MeNH2 adsorbed on Si0.5Ge0.5(100)-(2×1), with one H on each dimer atom, adsorbed without dissociation, 0.82/nm²
functional: r²SCAN+rVV10
remark: not checked against measurements; one random arrangement of the alloy
adsorption energy (negative if bound): -0.31 eV

the gas-phase dissociative electron attachment e⁻ + C2H5 → C2H4 + H⁻, parent molecule: ethyl radical
functional: B2GP-PLYP-D3(BJ)//ωB97X-D3(BJ)
remark: not checked against measurements
thermodynamic threshold (T = 0 K): 1.02 eV